Simulation summary

interstitial C near the interface of SiO2 on the polar faces of 4H-SiC (model 3), 4.8 Å into the amorphous SiO2 from interface 1, the Si face, (0001), of 4H-SiC against SiO2, bonded to 1 O + 1 Si at charge +2, bonded to 1 O + 2 Si at charge -2; TASK (remark: one site in one model; shallow levels aren't counted; includes a wider rearrangement of the stack; the defect moves or rebonds away from this site); stable net charge throughout the forbidden gap of the 4H polytype of SiC 0.00 e